DFT results

Q: What does optB88-vdW//r2SCAN+rVV10 give for the reaction Mo(CO)6 → Mo(CO)5* + CO at a full inhibitor layer of CF3COOH (bound by CF3COOH + NH2* → C2O2F3* + NH3; 3.4 per nm²) on amorphous Si3N4 with 4.3 NH2 and 4.3 NH per 100 Å² of surface (1.16 nm² cell) (remark: not checked against measurements; its edge-sharing tetrahedra may be unusually reactive; one patch of a glass that a learned potential made; the slab has a lower form)?
A: The reaction energy (from the separated reactants to the adsorbed products) is 0.84 eV and the reaction energy (from the separated reactants to the separated products) is 1.01 eV.

Q: What does transition-state theory with Eckart tunneling on r2SCAN-D4//ωB97X-D3(BJ) give for the homogeneous gas-phase silylation step AlH(CH3)2 + SiH4 → Al(SiH3)(CH3)2 + H2 (remark: not checked against measurements)?
A: The log10 of the rate constant in cm³ molecule⁻¹ s⁻¹ (100 °C, high-pressure limit) is -23.7, the log10 of the rate constant in cm³ molecule⁻¹ s⁻¹ (200 °C, high-pressure limit) is -21.5, the log10 of the rate constant in cm³ molecule⁻¹ s⁻¹ (300 °C, high-pressure limit) is -19.9 and the log10 of the rate constant in cm³ molecule⁻¹ s⁻¹ (400 °C, high-pressure limit) is -18.8.

Q: What does scalar-relativistic CCSD(T) give for a free pair of neutral chromium and tin atoms (lowest electronic state found, head-on collision, by centre-of-mass energy) (remark: not checked against measurements)?
A: The distance of closest approach (at 1 eV) is 2.029 Å, the distance of closest approach (at 3 eV) is 1.882 Å, the distance of closest approach (at 10 eV) is 1.650 Å, the distance of closest approach (at 30 eV) is 1.404 Å, the distance of closest approach (at 100 eV) is 1.116 Å and the distance of closest approach (at 300 eV) is 0.848 Å.

Task: estimate the LDA result for GaN (wurtzite), Zn content 8.33% and Si content 8.33% of cation sites ((0001) film at 0% biaxial strain, one quasi-random Ga40Zn4Si4N48 cell) (remark: not checked against measurements).
Answer: longitudinal sound speed along c at open circuit 8.18 km/s

Q: What does LC-ωPBE-D3(BJ)/SMD//B3LYP-D4 give for the aqueous oxidation of the Si-Si bond of SiH(OH)-SiH2 in the ring SiH(OH)(SiH2)4 (a cluster model of amorphous silicon) by peracetic acid (3 further explicit waters, etchant at 1 mol/L, multistep oxidation) (remark: this method missed its lab check)?
A: The Gibbs energy barrier at 25 °C (largest rise from the reactants or any minimum reached first) is 93.5 kJ/mol and the log10 of the Eyring rate per bond in s⁻¹ (25 °C, 1 mol/L of etchant) is -3.6.

Q: What does r2SCAN ΔSCF on r2SCAN+rVV10 geometries give for a surface Ti atom (bonded to H and 7 Si, and to C of the adsorbate; 0.1 Å below the adsorbate-free surface's top heavy atom) beside reacted Ta(NtBu)(NEt2)3 (split into C12H29N3Ta (on Si and Ti) and C4H10N (on Si and Ti)) on bare C54-TiSi2(001) (coverage 0.64 per nm²) (remark: its lab check passed, but had no case like this; the thin slab distorts; the surface is metastable, as it has a lower form; other products may be lower)?
A: The core-level Ti 2p3/2 binding-energy shift (relative to the substrate's own line) is 0.23 eV, the initial-state part of the Ti 2p3/2 shift (relative to the substrate's own line) is 0.54 eV and the final-state (screening) part of the Ti 2p3/2 shift (relative to the substrate's own line) is -0.31 eV.

Q: What does rev-vdW-DF2//r2SCAN+rVV10 give for the etch step HBr(g) → Br (on 1 Al and 2 Ni) + H (on 1 Al and 1 Ni) (HBr breaking its H-Br bond) on bare (110) facet of NiAl (0.92 nm² cell) (remark: not checked against measurements)?
A: The adsorption energy before reaction (negative if bound) is -0.28 eV and the reaction energy (from the separated reactants to the product) is -1.37 eV.

Q: What does ωB97M-V//ωB97X-D3(BJ) give for gaseous B(allyl)Me2 (name: (allyl)dimethylborane)?
A: The change in the cation's energy on relaxing from the neutral's geometry is -0.55 eV.

Task: estimate the r2SCAN-D4//ωB97X-D3(BJ) result for gaseous SeH(SiMe3) (name: hydrido(trimethylsilyl)selenium) (remark: not checked against measurements).
Answer: vertical ionization energy 8.63 eV and adiabatic ionization energy 8.43 eV

Task: estimate the optB88-vdW//rev-vdW-DF2 result for the elementary step CCHCHCCHO* + * → CCHCHC* + HCO* on Ir(111) (remark: the same calculation in rev-vdW-DF2 missed its lab check).
Answer: activation barrier from the adsorbed reactant 0.73 eV

Task: estimate the r2SCAN ΔSCF on r2SCAN+rVV10 geometries result for a surface Ga atom (bonded to 5 O, and to N of the adsorbate; 1.7 Å below the adsorbate-free surface's top heavy atom) beside the adsorbed product of the step O-H* + Hf(NMe2)4 → O-Hf(NMe2)3* + HNMe2 on hydroxylated β-Ga2O3(010) at a terminal OH coverage of 5.8 nm⁻² and a bridging OH coverage of 5.8 nm⁻² (coverage 0.73 per nm²) (remark: its lab check passed, but had no case like this; its calibration, in a metal, may not carry over; the product may have lower forms).
Answer: core-level Ga 2p3/2 binding energy (from the vacuum level of the adsorbate-free surface, calibrated to one measured line) 1122.07 eV

Q: What does r2SCAN+rVV10//rev-vdW-DF2 give for cyclo[CH2CH2CH2CHCH](ads) on CoSi2(110), Co/Si-terminated (remark: the same calculation in rev-vdW-DF2 missed its lab check)?
A: The adsorption energy (negative if bound) is -1.55 eV and the formation energy (against CH4(g) and H2(g)) is 3.88 eV.

Q: What does HSE06 on r2SCAN geometries give for Mo_i in amorphous Ta2O5 (mean over cells' lowest sites) (remark: not checked against measurements; a learned potential made the glass)?
A: The transition level above valence band (+6/+5) is 2.14 eV, the transition level above valence band (+5/+4) is 2.73 eV, the transition level above valence band (+4/+3) is 3.32 eV, the transition level above valence band (+3/+2) is 3.52 eV, the transition level above valence band (+2/+1) is 3.90 eV and the transition level above valence band (+1/0) is 4.26 eV.

Task: estimate the r2SCAN molecular dynamics result for one impact of a neutral 25 eV Ar atom on pristine copper (111) surface (incident along the normal, on a line that passes 0.71 Å from Cu at the top and 1.90 Å from Cu at the top, slab at 0 K, depths below the host's highest atom, negative above it) (remark: one trajectory, not a mean).
Answer: kinetic energy of the slab (at 161.2 fs) 5.43 eV

Task: estimate the CCSD(T)//ωB97X-D3(BJ) result for the gas-phase dissociative electron attachment e⁻ + PtHMe3 → PtHMe2 + CH3⁻ (remark: not checked against measurements).
Answer: thermochemical threshold energy at 0 K 1.83 eV

Q: What does r2SCAN on r2SCAN+rVV10 geometries give for a Mg atom (in HMgO; bonded to O, and to 3 O of the surface) of the adsorbed product of the step O-Mg(C5H5)* + H2O → O-Mg(OH)* + CpH (earlier: MgCp2 binds at O-H and loses Cp as CpH) on α-cristobalite SiO2(101) surface with 4.9 single silanol groups per nm² (coverage 0.61 per nm²) (remark: the product may have lower forms)?
A: The Bader charge of Mg (ground state) is 1.69 e, the Bader charge of Mg (with the core hole, counting its charge) is 2.34 e and the adsorbate's gain of Bader electrons with the core hole (which overstates the charge transfer) is 0.26.